LDA+U run on LaBiCr2O6 (R3), at 5 GPa finished: CBM effective mass = 0.43 m_0
PBEsol run on NbO6ScSr2 (C2/c, monoclinic) (remark: doubtful) finished: CBM effective mass = 0.74 m_0
MS2 run on Al2AsP (R3m, rhombohedral) finished: CBM effective mass = 0.33 m_0
PBE run on O6SnSr2Ti (Pmm2, orthorhombic), using the Ba2TiSnO6 cell parameters (remark: doubtful) finished: CBM effective mass = 0.40 m_0
PBEsol run on paraelectric lithium niobate (R-3c, rhombohedral) (remark: doubtful) finished: CBM effective mass = 0.57 m_0
LDA run on AsGa3P2 (Cc, monoclinic), (001) biaxial strain, ε = -2% (remark: doubtful) finished: CBM effective mass = 0.24 m_0
PBE run on R-niobium pentoxide, under uniaxial strain of -1% in the [100] direction finished: CBM effective mass = 0.62 m_0; vs experiment: Nb2O5 (α): electron mass 4 m_e (oxygen-deficient, n-type, Seebeck effect)
LDA run on Li2O6PbTe (R3, rhombohedral) finished: CBM effective mass = 0.47 m_0
rev-vdW-DF2 run on orthorhombic ZnGeN2 (Pna21) finished: CBM effective mass = 0.17 m_0
PBE run on PZT 50/50 (Pmm2, orthorhombic), (010) biaxial strain, ε = -2.4% (remark: doubtful) finished: CBM effective mass = 1.13 m_0
LDA run on HfO9Pb3Ti2 (Cmmm, orthorhombic) finished: CBM effective mass = 0.69 m_0
PBE+D3(BJ) run on Al3AsP2 (P3m1, trigonal) finished: CBM effective mass = 0.32 m_0
PBE run on Ba2ZrHfO6 (P4/mmm) finished: CBM effective mass = 0.48 m_0
PBEsol run on Ge3N4 (P31c) finished: CBM effective mass = 0.26 m_0
PBE run on cubic lanthanum aluminate finished: CBM effective mass = 0.58 m_0
SCAN run on AlB2In3N6 (Cm, monoclinic), P = 2.5 GPa finished: CBM effective mass = 0.23 m_0
r2SCAN run on ScPb2TaO6 (Pmm2) finished: CBM effective mass = 0.34 m_0
PBE run on GeO6PbSi (P2, monoclinic) finished: CBM effective mass = 0.65 m_0
PBEsol run on Ga4InN5 (Immm, orthorhombic) finished: CBM effective mass = 0.26 m_0
LDA run on Br2NbSe2 (C2/m, monoclinic), +3.6% (001) biaxial strain, out-of-plane dimension fixed finished: CBM effective mass = 0.56 m_0
PBE+rVV10L run on AlLaLu2O6 (I4/m, tetragonal) finished: CBM effective mass = 0.34 m_0
PBEsol run on sodium tellurite (Pma2, orthorhombic), under uniaxial strain of +1.5% in the [100] direction finished: CBM effective mass = 1.00 m_0
r2SCAN run on Ba2BiO6Ta (Fm-3m, cubic), using the Pb2BiTaO6 cell parameters finished: CBM effective mass = 0.87 m_0
WC run on Ba4Hf5O15Pb (P4/mmm, tetragonal) finished: CBM effective mass = 1.02 m_0
SCAN run on PtSnTh (F-43m, cubic) finished: CBM effective mass = 0.08 m_0
GLLB-SC run on HgS2Se2Zn3 (Amm2, orthorhombic) finished: CBM effective mass = 0.12 m_0
PBE run on HfTiSi2O8 (I-4m2), -1.2% biaxial strain in the (001) plane (remark: doubtful) finished: CBM effective mass = 3.28 m_0
PBE run on yttrium orthoferrite (R-3, rhombohedral) (remark: doubtful) finished: CBM effective mass = 2.08 m_0
r2SCAN run on GeO8Si2Sn (P3, trigonal), (0001) biaxial strain, ε = +2.4% finished: CBM effective mass = 0.65 m_0
r2SCAN+rVV10 run on Br2GeLa2 (R-3m, rhombohedral) finished: CBM effective mass = 0.42 m_0
PBE run on beta-lutetium pyrosilicate, (001) biaxial strain, ε = +3% finished: CBM effective mass = 0.47 m_0
PBE run on monoclinic GaInO3 (C2/m, monoclinic) finished: CBM effective mass = 0.20 m_0